Within PBEsol, the Bi(Se) defect (next to 1 Sn and 2 Ti) in a sheet of TiSnSe4 (12.5% Bi) is found to have a height between the outermost atoms of 3.754 Å, a mean distance from the doped site to its 3 nearest neighbours of 2.909 Å and a change in area per atom of 5.301 %.